Simulation summary

## intermetallic TaPd2 (Immm), (001)-plane biaxial strain: +3.6%
r2SCAN meta-GGA results
maximum first-shell bond length around tantalum: 2.977 Å
strain perpendicular to the (001) plane: -2.701 %